## Cu2Al3 (#164), lattice fixed to that of Ru2Al3
HSE results
density of states within about 0.2 eV of the Fermi level: 0.219 states/eV per atom

## Au2Pd3In (#187)
r²SCAN results
density of states within about 0.2 eV of the Fermi level: 1.171 states/eV per atom
Drude plasma energy (mean over directions): 4.662 eV
Drude plasma energy (in the basal plane): 4.895 eV
Drude plasma energy (along c): 4.158 eV
resistivity times mean free path, ρλ (mean over directions): 8.283 10⁻¹⁶ Ω m²
resistivity times mean free path, ρλ (in the basal plane): 6.675 10⁻¹⁶ Ω m²

## Heusler FeCo2Ge (Fm-3m), +0.8% uniaxial strain along [111]
r²SCAN results
density of states within about 0.2 eV of the Fermi level: 0.154 states/eV per atom
mean Fermi velocity: 9.826 10⁵ m/s
spin polarisation near the Fermi level: 97.49 %
largest spin moment on one atom: 3.145 μB
energy relative to the unstrained cell: 0.741 meV/atom
uniaxial stress, positive in tension: 2.548 GPa

## NbZn2Ga (#123), -1.5% [100] uniaxial strain
HSE results
density of states within about 0.2 eV of the Fermi level: 0.179 states/eV per atom
mean Fermi velocity: 8.685 10⁵ m/s
energy relative to the unstrained cell: 2.114 meV/atom
uniaxial stress, positive in tension: -3.083 GPa

## MnGa (#198)
DFT-LDA results
density of states within about 0.2 eV of the Fermi level: 0.877 states/eV per atom
spin polarisation near the Fermi level: -51.46 %
largest spin moment on one atom: 3.110 μB

## Sr2Ag3Al (Cm), on the lattice of Sr2Zn3Al
HSE results
density of states within about 0.2 eV of the Fermi level: 0.497 states/eV per atom

## In2GaAlSb4 (#156)
r²SCAN+D4 results
density of states within about 0.2 eV of the Fermi level: 0.022 states/eV per atom

## ZrAl2Si (Cmcm)
GGA-PBEsol results
density of states within about 0.2 eV of the Fermi level: 0.285 states/eV per atom
shear modulus (Hill average): 74.31 GPa
Young's modulus (Hill average): 184.4 GPa
Poisson's ratio (Hill average): 0.241
longitudinal speed of sound in a polycrystal: 7.066 km/s
transverse speed of sound in a polycrystal: 4.129 km/s

## CaIrMnSi2 (I-4m2)
HSE03 results
density of states within about 0.2 eV of the Fermi level: 0.366 states/eV per atom
spin polarisation near the Fermi level: 14.22 %
largest spin moment on one atom: 3.795 μB

## Mg3PtZn3Ge2 (P-62m)
HISS results
density of states within about 0.2 eV of the Fermi level: 0.219 states/eV per atom

## Sc2VZn (#123), lattice fixed to that of Sc2NbZn
r²SCAN results
density of states within about 0.2 eV of the Fermi level: 1.054 states/eV per atom

## TiPdAuIn (#216), lattice fixed to that of TiPdCuIn
HISS+SOC results
density of states within about 0.2 eV of the Fermi level: 0.381 states/eV per atom
mean Fermi velocity: 6.008 10⁵ m/s

## Ga2PSb (P3m1)
r²SCAN results
density of states within about 0.2 eV of the Fermi level: 0.024 states/eV per atom

## fluorite-type CoSi2 (Fm-3m), +3% biaxial strain in the (110) plane, other dimensions held
r²SCAN+rVV10 results
density of states within about 0.2 eV of the Fermi level: 0.348 states/eV per atom
mean Fermi velocity: 7.387 10⁵ m/s
Drude plasma energy (mean over directions): 6.287 eV
resistivity times mean free path, ρλ (mean over directions): 9.678 10⁻¹⁶ Ω m²
energy relative to the unstrained cell: 29.73 meV/atom
mean in-plane stress, positive in tension: 11.74 GPa
experiment: unstrained CoSi2 (Fm-3m): plasma energy = 5.8 eV (optical)

## Mn2FeAl (#123)
AM05 results
density of states within about 0.2 eV of the Fermi level: 0.837 states/eV per atom
mean Fermi velocity: 2.472 10⁵ m/s
spin polarisation near the Fermi level: 5.75 %
largest spin moment on one atom: 1.803 μB

## Zn6Ag2B (#225)
GGA-PBEsol results
remark: doubtful
density of states within about 0.2 eV of the Fermi level: 0.365 states/eV per atom